[r2SCAN] Ba4Bi2Cd2O12(001) surface (P1) (remark: may be polar): E_surf = 0.53 J m⁻²
[r2SCAN] Ge2V(0001) surface (P6222): E_surf = 1.42 J m⁻²
[r2SCAN] Co2Ni13(112) surface (P-1): E_surf = 2.18 J m⁻²
[r2SCAN] O7Pm2Si2(103) surface (P21/c): E_surf = 1.11 J m⁻²